DFT results

Formula, System, Theory, Remark, Result
P_C associated with H near the interface of SiO2 on 4H-SiC(11-20), "4H-SiC side, 2.1 Å from interface no. 1", HSE06 hybrid DFT, one site in one model; not checked against measurements, passivation reaction energy (negative if exothermic) exchanging atoms with H2 molecules (Fermi level at mid-gap of 4H-SiC) -0.26 eV
Zn on Ga's site with added H near the interface of Al2O3 on GaN(0001), "3.4 Å inside GaN from interface 1, Al2O3/GaN on the (0001) Ga face", HSE06 hybrid DFT, one site in one model; not checked against measurements, passivation reaction energy (negative if exothermic) exchanging atoms with H2 molecules (Fermi level at mid-gap of GaN) -0.37 eV
P on Si's site with added H near the interface of SiO2 on Si0.75Ge0.25(001) strained to Si, "in the Si0.75Ge0.25, 3.5 Å away from interface 1", r2SCAN meta-GGA, one site in one model; the passivant doesn't stay bonded at the defect; not checked against measurements, passivation reaction energy (negative if exothermic) exchanging atoms with H2 molecules (Fermi level at mid-gap of Si0.75Ge0.25) 0.84 eV
Si vacancy with added H near the interface of SiO2 on Si(001) (model 2), at a depth of 2.7 Å in the Si from interface 1, HSE06 hybrid DFT, one site in one model; includes a wider rearrangement of the stack; not checked against measurements, passivation reaction energy (negative if exothermic) exchanging atoms with H2 molecules (Fermi level at mid-gap of Si) -0.62 eV
F on N's site with added H near the interface of Si3N4 on the polar faces of GaN, "1.2 Å inside GaN from interface 1, Si3N4/GaN on the (0001) Ga face", HISS, one site in one model; its depth differs with its charge; not checked against measurements, passivation reaction energy (negative if exothermic) exchanging atoms with H2 molecules (Fermi level at mid-gap of GaN) -0.10 eV
Sn_Ga with added H near the a-HfO2/a-InGaZnO4 interface, distance from interface 1 into the amorphous InGaZnO4: 1.2 Å, HSE06 hybrid DFT, one site in one model; includes a wider rearrangement of the stack; an unsure charge correction; not checked against measurements, passivation reaction energy (negative if exothermic) exchanging atoms with H2 molecules (Fermi level at mid-gap of amorphous InGaZnO4) -1.96 eV
B_Si–H near the interface of HfO2/SiO2 on Si0.75Ge0.25(001) biaxially strained to Si, "0.0 Å into the Si0.75Ge0.25 from interface 1, its upper (001) face against SiO2", HSE06 hybrid DFT, one site in one model; not checked against measurements, passivation reaction energy (negative if exothermic) exchanging atoms with H2 molecules (Fermi level at mid-gap of Si0.75Ge0.25) -0.77 eV
V_N–2H complex near the interface of SiO2 on the polar GaN faces, "1.3 Å inside GaN from interface 1, SiO2/GaN on the (0001) Ga face", HSE06 hybrid DFT, one site in one model; the defect moves or rebonds away from this site; includes a wider rearrangement of the stack; an unsure charge correction; its depth differs with its charge; not checked against measurements, passivation reaction energy (negative if exothermic) exchanging atoms with H2 molecules (Fermi level at mid-gap of GaN) 0.09 eV
Si on As's site with added H near the interface of Al2O3 on As-terminated In0.5Ga0.5As(001), "top interface Al2O3/In0.5Ga0.5As(001) with As termination, no. 1, 3.8 Å on the In0.5Ga0.5As side", r2SCAN meta-GGA, one site in one model; not checked against measurements, passivation reaction energy (negative if exothermic) exchanging atoms with H2 molecules (Fermi level at mid-gap of In0.5Ga0.5As) -0.05 eV
O dangling bond (backed by one Ge) with added H near the interface of GeO2 on Ge(001), distance from interface 2 into the amorphous GeO2: 5.0 Å, r2SCAN meta-GGA, one site in one model; a lower structure may be missing; not checked against measurements, passivation reaction energy (negative if exothermic) exchanging atoms with H2 molecules (Fermi level at mid-gap of Ge) -2.51 eV
Si vacancy with added 2 H near the interface of pseudomorphic Si0.5Ge0.5 on Si(001), at a depth of 3.4 Å in the Si from interface 1, HSE06 hybrid DFT, one site in one model; not checked against measurements, passivation reaction energy (negative if exothermic) exchanging atoms with H2 molecules (Fermi level at mid-gap of Si0.5Ge0.5) -1.41 eV
C on O's site with added H near the interface of amorphous Al2O3 on amorphous InGaZnO4, 1.2 Å into the amorphous InGaZnO4 from interface 1, HISS, one site in one model; includes a wider rearrangement of the stack; an unsure charge correction; its depth differs with its charge; the passivant doesn't stay bonded at the defect; not checked against measurements, passivation reaction energy (negative if exothermic) exchanging atoms with H2 molecules (Fermi level at mid-gap of amorphous InGaZnO4) -1.48 eV
N on O's site with added H near the interface of amorphous Al2O3 on amorphous In3GaZn2O8, 2.4 Å into the amorphous In3GaZn2O8 from interface 1, r2SCAN meta-GGA, one site in one model; includes a wider rearrangement of the stack; its depth differs with its charge; the passivant doesn't stay bonded at the defect; not checked against measurements, passivation reaction energy (negative if exothermic) exchanging atoms with H2 molecules (Fermi level at mid-gap of amorphous In3GaZn2O8) -0.72 eV
O dangling bond (backed by one Si) with added H near the interface of amorphous SiO2 on monolayer MoS2, distance from interface 2 into the amorphous SiO2: 0.8 Å, HSE06+D3(BJ), one site in one model; a lower structure may be missing; this method missed its lab check, passivation reaction energy (negative if exothermic) exchanging atoms with H2 molecules (Fermi level at mid-gap of monolayer MoS2) -2.61 eV